r²SCAN gives the (010) facet of BaAg₂TiS₄ in I222 (10.5 Å film) a ⟨d_NN⟩ of 2.434 Å, a z_max − z_min of the slab's atomic positions of 10.14 Å and a shortest interatomic distance of 2.262 Å.